Simulation summary

crystal	case	theory	remark	result
polar orthorhombic (Pca21) HfO2 with La on 12.5% of the cation sites and compensating vacancies on 3.12% of the O sites	stress-free, one quasi-random Hf28La4O62 cell	r2SCAN+rVV10	-	mean static relative permittivity at constant strain 23.7; ε<sub>11</sub>^S (static, a = long axis) 22.3; static dielectric constant along b at fixed strain 23.7; clamped static relative permittivity along the polar axis c 24.9
monoclinic P21/c ZrO<sub>2</sub> with 3.12% cation-site Ca doping and 1.56% of O sites vacant for charge compensation	ε<sub>xx</sub> = ε<sub>yy</sub> = +2% referred to the polar phase's (111) plane, this phase's own lowest-energy orientation, one SQS realization, Zr<sub>31</sub>CaO<sub>63</sub>	DFT-r2SCAN	not checked against measurements	mean static relative permittivity at constant strain 21.4; static κ normal to the film at fixed strain, with the long axis about 55° and the 2-fold axis about 55° off the film normal and the normal in the obtuse angle 22.4; tr(ε<sub>∞</sub>)/3 4.93; lowest principal static κ at fixed strain 18.0; median principal value of the static relative permittivity tensor, constant strain 22.8; largest principal static dielectric constant at fixed strain 23.3
monoclinic P21/c HfO<sub>2</sub> with 6.25% cation-site Pr doping and 1.56% of O sites vacant for charge compensation	fully relaxed Hf<sub>30</sub>Pr<sub>2</sub>O<sub>63</sub> supercell, one special quasi-random structure	DFT-HSE06	-	mean static relative permittivity at constant strain 17.5; lowest principal static κ at fixed strain 15.0; median principal value of the static relative permittivity tensor, constant strain 18.1; largest principal static dielectric constant at fixed strain 19.5
tetragonal (P42/nmc) phase of ZrO<sub>2</sub> doped with Cr on 12.5% of cation sites, with 3.12% of the O sites vacant for charge compensation	fully relaxed Zr<sub>28</sub>Cr<sub>4</sub>O<sub>62</sub> supercell, one special quasi-random structure	r2SCAN+rVV10	this method missed its lab check; the tetragonal cell is distorted, and is tetragonal only on average	mean static relative permittivity at constant strain 26.6; lowest principal static κ at fixed strain 22.7; median principal value of the static relative permittivity tensor, constant strain 26.6; largest principal static dielectric constant at fixed strain 30.6
tetragonal (P42/nmc) HfO2 with N on 6.25% of the anion sites and compensating vacancies on 3.12% of the O sites	stress-free, Hf32O58N4 cell	r2SCAN+rVV10	this method missed its lab check; the tetragonal cell is distorted, and is tetragonal only on average	mean static relative permittivity at constant strain 31.6; lowest principal static κ at fixed strain 21.3; median principal value of the static relative permittivity tensor, constant strain 33.6; largest principal static dielectric constant at fixed strain 39.9
monoclinic P21/c ZrO<sub>2</sub> with 6.25% cation-site Sr doping and 3.12% of O sites vacant for charge compensation	fully relaxed Zr<sub>30</sub>Sr<sub>2</sub>O<sub>62</sub> supercell, one special quasi-random structure	DFT-PBEsol	-	mean static relative permittivity at constant strain 21.3; lowest principal static κ at fixed strain 18.0; median principal value of the static relative permittivity tensor, constant strain 21.7; largest principal static dielectric constant at fixed strain 24.1
Ce-doped tetragonal Hf<sub>0.5</sub>Zr<sub>0.5</sub>O<sub>2</sub> (P42/nmc) with 6.25% of the cation sites substituted	ε<sub>xx</sub> = ε<sub>yy</sub> = 0% referred to the polar phase's (001) plane, this phase's own lowest-energy orientation, one SQS realization, Hf<sub>15</sub>Zr<sub>15</sub>Ce<sub>2</sub>O<sub>64</sub>	DFT-PBEsol	the same calculation in r2SCAN+rVV10 missed its lab check	mean static relative permittivity at constant strain 71.9; static κ normal to the film at fixed strain, in-plane fourfold axis 97.4; lowest principal static κ at fixed strain 20.1; median principal value of the static relative permittivity tensor, constant strain 90.7; largest principal static dielectric constant at fixed strain 104.9
monoclinic (P21/c) HfO2 with Co on 3.12% of the cation sites and compensating vacancies on 1.56% of the O sites	stress-free, one quasi-random Hf31CoO63 cell	DFT-HSE06	-	mean static relative permittivity at constant strain 16.7; lowest principal static κ at fixed strain 14.3; median principal value of the static relative permittivity tensor, constant strain 17.4; largest principal static dielectric constant at fixed strain 18.6
tetragonal (P42/nmc) phase of HfO<sub>2</sub> doped with La on 6.25% of cation sites, with 1.56% of the O sites vacant for charge compensation	ε<sub>xx</sub> = ε<sub>yy</sub> = -3% referred to the polar phase's (111) plane, this phase's own lowest-energy orientation, one SQS realization, Hf<sub>30</sub>La<sub>2</sub>O<sub>63</sub>	DFT (LDA)	the same calculation in r2SCAN+rVV10 missed its lab check; the tetragonal cell is distorted, and is tetragonal only on average	mean static relative permittivity at constant strain 35.8; clamped static out-of-plane κ for a fourfold axis about 55° to the film normal 50.3; lowest principal static κ at fixed strain 25.1; median principal value of the static relative permittivity tensor, constant strain 25.7; largest principal static dielectric constant at fixed strain 56.6
perovskite SrSnO3	(110) film at 0% biaxial strain, space group P-1, pseudocubic axes a ≤ b, single domain at 0 K and fixed strain	DFT-PBEsol	not checked against measurements; functionals give different space groups	average static dielectric constant 17.2; static out-of-plane permittivity 17.4; static dielectric constant along a 18.2; zero-frequency dielectric constant for E ∥ b 16.7; static ε<sub>r</sub> along c 16.6
magnesium-doped ZrO<sub>2</sub> in the polar Pca2_1 phase, Mg on 6.25% of cation sites with compensating V_O on 3.12% of O sites	(001) film, +2% biaxial strain, one Zr<sub>30</sub>Mg<sub>2</sub>O<sub>62</sub> SQS	DFT-r2SCAN	not checked against measurements; the polar phase is strongly distorted; linear only in small fields	mean static relative permittivity at constant strain 34.1; static relative permittivity ε<sub>r</sub> along the film normal at constant strain 48.3; ε<sub>11</sub>^S (static, a = long axis) 21.7; static dielectric constant along b at fixed strain 32.5; clamped static relative permittivity along the polar axis c 48.3
monoclinic P21/c ZrO<sub>2</sub> doped with 6.25% Ge on the cation sites	ε<sub>xx</sub> = ε<sub>yy</sub> = +1% referred to the polar phase's (001) plane, this phase's own lowest-energy orientation, one SQS realization, Zr<sub>30</sub>Ge<sub>2</sub>O<sub>64</sub>	DFT-PBEsol	not checked against measurements	mean static relative permittivity at constant strain 20.2; ε<sub>r</sub>,⊥ (static, clamped), long axis and twofold axis in the film's plane 23.3; tr(ε<sub>∞</sub>)/3 5.26; lowest principal static κ at fixed strain 17.1; median principal value of the static relative permittivity tensor, constant strain 20.3; largest principal static dielectric constant at fixed strain 23.3
monoclinic P21/c Hf<sub>0.75</sub>Zr<sub>0.25</sub>O<sub>2</sub> with 3.12% cation-site Ba doping and 1.56% of O sites vacant for charge compensation	fully relaxed Hf<sub>23</sub>Zr<sub>8</sub>BaO<sub>63</sub> supercell, one special quasi-random structure	r2SCAN+rVV10	-	mean static relative permittivity at constant strain 18.2; lowest principal static κ at fixed strain 15.1; median principal value of the static relative permittivity tensor, constant strain 19.4; largest principal static dielectric constant at fixed strain 20.2
tetragonal (P42/nmc) HfO2 with Sn on 37.5% of the cation sites	stress-free, one quasi-random Hf20Sn12O64 cell	r2SCAN+rVV10	this method missed its lab check; the tetragonal cell is distorted, and is tetragonal only on average; linear only in small fields	mean static relative permittivity at constant strain 33.9; lowest principal static κ at fixed strain 16.2; median principal value of the static relative permittivity tensor, constant strain 40.6; largest principal static dielectric constant at fixed strain 44.8
tetragonal (P42/nmc) ZrO2 with Sm on 6.25% of the cation sites and compensating vacancies on 1.56% of the O sites	stress-free, one quasi-random Zr30Sm2O63 cell	DFT-PBEsol	the same calculation in r2SCAN+rVV10 missed its lab check	mean static relative permittivity at constant strain 44.1; lowest principal static κ at fixed strain 23.3; median principal value of the static relative permittivity tensor, constant strain 52.7; largest principal static dielectric constant at fixed strain 56.3
tetragonal Hf<sub>0.5</sub>Zr<sub>0.5</sub>O<sub>2</sub> in P42/nmc with non-compensating O vacancies at 3.12% of the O sites	fully relaxed Hf<sub>16</sub>Zr<sub>16</sub>O<sub>62</sub> supercell, one special quasi-random structure	DFT-PBEsol	the same calculation in r2SCAN+rVV10 missed its lab check	mean static relative permittivity at constant strain 64.5; lowest principal static κ at fixed strain 19.3; median principal value of the static relative permittivity tensor, constant strain 86.2; largest principal static dielectric constant at fixed strain 87.9
perovskite LaAlO3	(001) film at -3% biaxial strain, space group I4/mcm, pseudocubic axes a ≤ b, single domain at 0 K and fixed strain	DFT (LDA)	not checked against measurements	average static dielectric constant 22.2; static out-of-plane permittivity 28.0; static dielectric constant along a 19.4; zero-frequency dielectric constant for E ∥ b 19.4; static ε<sub>r</sub> along c 28.0
Dy-doped rutile TiO<sub>2</sub> with 1 Dy replacing Ti and 1 interstitial H per 8 formula units	lowest in energy of the configurations sampled, zero-stress P1 structure, undistorted rutile axes a ≤ b, monodomain at 0 K with strain held fixed	DFT (LDA)	the same calculation in r2SCAN+rVV10 missed its lab check; undoped rutile TiO2 comes out much too soft	average static dielectric constant 65.2; static dielectric constant along a 56.9; zero-frequency dielectric constant for E ∥ b 64.4; static ε<sub>r</sub> along c 74.3
tetragonal (P42/nmc) phase of HfO<sub>2</sub> doped with Ca on 6.25% of cation sites, with 3.12% of the O sites vacant for charge compensation	ε<sub>xx</sub> = ε<sub>yy</sub> = +2% referred to the polar phase's (001) plane, this phase's own lowest-energy orientation, one SQS realization, Hf<sub>30</sub>Ca<sub>2</sub>O<sub>62</sub>	DFT-r2SCAN	the same calculation in r2SCAN+rVV10 missed its lab check; the tetragonal cell is distorted, and is tetragonal only on average	mean static relative permittivity at constant strain 35.7; static κ normal to the film at fixed strain, in-plane fourfold axis 41.2; lowest principal static κ at fixed strain 22.5; median principal value of the static relative permittivity tensor, constant strain 32.4; largest principal static dielectric constant at fixed strain 52.2
P42/nmc tetragonal ZrO<sub>2</sub> containing 6.25% lanthanum and 6.25% tantalum on the metal sites	fully relaxed Zr<sub>28</sub>La<sub>2</sub>Ta<sub>2</sub>O<sub>64</sub> supercell, one special quasi-random structure	DFT-HSE06	the same calculation in r2SCAN+rVV10 missed its lab check	mean static relative permittivity at constant strain 49.6; lowest principal static κ at fixed strain 20.4; median principal value of the static relative permittivity tensor, constant strain 58.8; largest principal static dielectric constant at fixed strain 69.5
polar orthorhombic Pca21 phase of HfO<sub>2</sub> in which aluminum replaces 12.5% of the cations, filling consecutive cation planes normal to c one at a time, and 3.12% of the oxygen atoms are removed for charge balance	Hf<sub>28</sub>Al<sub>4</sub>O<sub>62</sub> cell at its equilibrium lattice parameters	DFT (LDA)	-	mean static relative permittivity at constant strain 21.8; ε<sub>11</sub>^S (static, a = long axis) 18.9; static dielectric constant along b at fixed strain 23.8; clamped static relative permittivity along the polar axis c 22.6
lanthanum and germanium co-doped monoclinic ZrO<sub>2</sub> (P21/c) on 6.25% and 3.12% of cation sites respectively, with 1.56% of O sites vacant for charge compensation	fully relaxed Zr<sub>29</sub>La<sub>2</sub>GeO<sub>63</sub> supercell, one special quasi-random structure	DFT-HSE06	-	mean static relative permittivity at constant strain 20.8; lowest principal static κ at fixed strain 17.6; median principal value of the static relative permittivity tensor, constant strain 21.1; largest principal static dielectric constant at fixed strain 23.7
tetragonal (P42/nmc) phase of Hf<sub>0.5</sub>Zr<sub>0.5</sub>O<sub>2</sub> doped with Al on 6.25% of cation sites, with 1.56% of the O sites vacant for charge compensation	fully relaxed Hf<sub>15</sub>Zr<sub>15</sub>Al<sub>2</sub>O<sub>63</sub> supercell, one special quasi-random structure	DFT-HSE06	the same calculation in r2SCAN+rVV10 missed its lab check; the tetragonal cell is distorted, and is tetragonal only on average; the cell is held, and may deform if free; linear only in small fields; functionals disagree widely	mean static relative permittivity at constant strain 31.3; lowest principal static κ at fixed strain 18.7; median principal value of the static relative permittivity tensor, constant strain 26.6; largest principal static dielectric constant at fixed strain 48.5
monoclinic P21/c HfO<sub>2</sub> doped with 12.5% Ce on the cation sites	ε<sub>xx</sub> = ε<sub>yy</sub> = 0% referred to the polar phase's (111) plane, this phase's own lowest-energy orientation, one SQS realization, Hf<sub>28</sub>Ce<sub>4</sub>O<sub>64</sub>	DFT-PBEsol	not checked against measurements; the monoclinic phase is strongly distorted	mean static relative permittivity at constant strain 36.4; ε<sub>zz</sub>(0) at fixed strain, z along the film normal, long axis ≈55° and twofold axis ≈55° from z, z within its acute angle 28.5; tr(ε<sub>∞</sub>)/3 5.30; lowest principal static κ at fixed strain 19.2; median principal value of the static relative permittivity tensor, constant strain 26.4; largest principal static dielectric constant at fixed strain 63.5
tetragonal (P42/nmc) phase of Hf<sub>0.5</sub>Zr<sub>0.5</sub>O<sub>2</sub> doped with Mg on 3.12% of cation sites, with 1.56% of the O sites vacant for charge compensation	ε<sub>xx</sub> = ε<sub>yy</sub> = 0% referred to the polar phase's (001) plane, this phase's own lowest-energy orientation, one SQS realization, Zr<sub>16</sub>Hf<sub>15</sub>MgO<sub>63</sub>	DFT-PBEsol	the same calculation in r2SCAN+rVV10 missed its lab check; the cell is held, and may deform if free; linear only in small fields	mean static relative permittivity at constant strain 69.8; static κ normal to the film at fixed strain, in-plane fourfold axis 99.3; lowest principal static κ at fixed strain 19.9; median principal value of the static relative permittivity tensor, constant strain 79.5; largest principal static dielectric constant at fixed strain 109.9
tetragonal ZrO<sub>2</sub> in P42/nmc with non-compensating O vacancies at 3.12% of the O sites	Zr<sub>32</sub>O<sub>62</sub> cell at its equilibrium lattice parameters	r2SCAN+rVV10	this method missed its lab check	mean static relative permittivity at constant strain 47.7; lowest principal static κ at fixed strain 18.6; median principal value of the static relative permittivity tensor, constant strain 60.8; largest principal static dielectric constant at fixed strain 63.7
tetragonal (P42/nmc) Hf0.5Zr0.5O2 with Al on 6.25% of the cation sites and compensating vacancies on 1.56% of the O sites	clamped to the polar phase's (111) plane at +1% biaxial strain, in its own lowest orientation, one quasi-random Hf15Zr15Al2O63 cell	DFT-r2SCAN	the same calculation in r2SCAN+rVV10 missed its lab check; the tetragonal cell is distorted, and is tetragonal only on average	mean static relative permittivity at constant strain 58.4; clamped static out-of-plane κ for a fourfold axis about 55° to the film normal 73.4; lowest principal static κ at fixed strain 18.7; median principal value of the static relative permittivity tensor, constant strain 49.3; largest principal static dielectric constant at fixed strain 107.2
polar Pca2₁ ZrO<sub>2</sub> with cation-site fractions of 6.25% Y and 6.25% Ta	(001) film, 0% biaxial strain, one Zr<sub>28</sub>Y<sub>2</sub>Ta<sub>2</sub>O<sub>64</sub> SQS	DFT (LDA)	not checked against measurements	mean static relative permittivity at constant strain 24.9; static relative permittivity ε<sub>r</sub> along the film normal at constant strain 25.8; tr(ε<sub>∞</sub>)/3 5.49; ε<sub>11</sub>^S (static, a = long axis) 21.5; static dielectric constant along b at fixed strain 27.2; clamped static relative permittivity along the polar axis c 25.8
tetragonal (P42/nmc) ZrO<sub>2</sub> co-doped with Y on 6.25% and Ge on 3.12% of the cation sites, with compensating vacancies on 1.56% of the O sites	fully relaxed Zr<sub>29</sub>Y<sub>2</sub>GeO<sub>63</sub> supercell, one special quasi-random structure	DFT (LDA)	the same calculation in r2SCAN+rVV10 missed its lab check	mean static relative permittivity at constant strain 32.4; lowest principal static κ at fixed strain 24.0; median principal value of the static relative permittivity tensor, constant strain 34.5; largest principal static dielectric constant at fixed strain 38.7
perovskite BaZrO3	(001) film at -1% biaxial strain, space group I4/mcm, pseudocubic axes a ≤ b, single domain at 0 K and fixed strain	DFT-PBEsol	not checked against measurements	average static dielectric constant 48.0; static out-of-plane permittivity 54.7; static dielectric constant along a 44.7; zero-frequency dielectric constant for E ∥ b 44.7; static ε<sub>r</sub> along c 54.7
lanthanum and aluminum co-doped monoclinic HfO<sub>2</sub> (P21/c) on 3.12% and 3.12% of cation sites respectively, with 1.56% of O sites vacant for charge compensation	fully relaxed Hf<sub>30</sub>LaAlO<sub>63</sub> supercell, one special quasi-random structure	DFT-PBEsol	-	mean static relative permittivity at constant strain 18.9; lowest principal static κ at fixed strain 15.9; median principal value of the static relative permittivity tensor, constant strain 19.9; largest principal static dielectric constant at fixed strain 20.9
polar orthorhombic (Pca21) Hf0.5Zr0.5O2 with Ga on 6.25% of the cation sites and compensating vacancies on 1.56% of the O sites	(001) film at -1% biaxial strain, one quasi-random Hf15Zr15Ga2O63 cell	r2SCAN+rVV10	not checked against measurements	mean static relative permittivity at constant strain 23.7; static relative permittivity ε<sub>r</sub> along the film normal at constant strain 27.5; tr(ε<sub>∞</sub>)/3 4.84; ε<sub>11</sub>^S (static, a = long axis) 19.7; static dielectric constant along b at fixed strain 23.7; clamped static relative permittivity along the polar axis c 27.5